First-principles data

r2SCAN+D3(BJ) predicts that antimony substituting for selenium (Sb_Se) (next to 3 Nb) in NbMoS2Se2 (P3m1) (1-in-8 replacement) has a substitution energy E_sub of 1.8 eV.